Q: What does MACE-MPA-0 (machine-learned potential) give for the (100) surface of Mg3ZnO4 (I4/mmm) (10.7 Å film)?
A: The E_surf is 0.71 J/m^2.

Q: What does DFT-r2SCAN give for the (001) surface of Pt2Mo-type VNi2 (Immm) (15.0 Å film) (remark: doubtful: it includes the strain energy of another functional's geometry)?
A: The E_surf is 2.98 J/m^2.